First-principles data

Formula	Symmetry	System	Method	Remark	Conduction-band effective mass [m_0]
Sc2Ag2Cr3WO16	P-4m2	-	MS0	-	1.67
K2SCl6	C2/m	-	r²SCAN+D3(BJ)	doubtful	0.50
Pb2Sn6Se5S3	Cm	-	GLLB-SC	-	0.21
Rb2PdF3Cl	Amm2	-	vdW-DF3-opt1	doubtful	1.99
MgHgZn2Te2Se2	P1	-	r²SCAN	-	0.12
Sr4TeSeH4	P2/m	-	BEEF-vdW	-	0.45
cesium gallium oxide (CsGaO2)	C2/m	-	DFT-LDA	-	0.28
Bi4Se3SCl4	Pm	-	vdW-DF-C09	-	0.32
intermetallic MgNbOsGa	F-43m	-	r²SCAN	-	0.36
SbSeCl	R-3m	sheet, 5 layers	rVV10	-	0.18
tungsten molybdenum sulfide (W3MoS8)	Pm	2D sheet, 2-layer slab	r²SCAN+D3(BJ)	-	0.36
scandium gallium oxide (ScGaO3)	C2/c	-	r²SCAN	-	0.52
Sr6As2PAt3	C2/m	-	r²SCAN	doubtful: two programs disagree under PBEsol	0.44
K2TeI3Br	Fmm2	-	r²SCAN	-	0.49
thallium rhenium bromide (Tl2ReBr6)	C2/m	2D sheet, 2-layer slab	SCAN	not the ground state	0.85
Cd2HgC3N6	C2/m	-	r²SCAN	-	0.85